First-principles data

crystal & space group & case & theory & result \\
\hline
MoRuP8 & P-31c, No. 163 & NM calculation & r2SCAN & ρ_calc 4.91 g cm⁻³; cohesive energy of the solid 4.28 eV atom⁻¹; DOS at the Fermi level 0.134 per eV per atom \\
ZnBe2Te3 & P63mc, No. 186 & - & HSE06 & minimum direct CB1–CB2 splitting near the CBM (HSE06, up to 5 eV) 0.00 eV \\
Ba7Sn4Sb3O21 & R-3m, No. 166 & - & r²SCAN+rVV10 & net magnetization 0.00 μB/atom \\
CaBiAlTiO6 & Pc & - & r²SCANh & clamped-ion dielectric permittivity ε(∞) 5.30; lowest optical phonon frequency at Γ 30 cm⁻¹; maximum phonon frequency ω_max at Γ (with NAC) 782 cm⁻¹ \\